First-principles data

MnO4Ru (space group Cmmm, No. 65) | DFT-LDA (remark: doubtful) | DOS within ~0.4 eV of EF 0.578 states/eV per atom | degree of spin polarisation around EF 2.69 % | maximum local spin moment 2.022 μB
2H-lanthanum(II) bromide, Sc_{La}, substituted fraction x = 1/8 | r2SCAN+rVV10 (remark: doubtful) | DOS within ~0.4 eV of EF 0.842 states/eV per atom
WZr3S2Se6 (space group P3m1), neutral Se vacancy (site 6 of 6), 36-atom cell | DFT-LDA | DOS within ~0.4 eV of EF 0.399 states/eV per atom
GeMoSi3W (space group P4mm, No. 99), neutral Si_{Ge}, 24-atom simulation cell | BLYP | DOS within ~0.4 eV of EF 0.136 states/eV per atom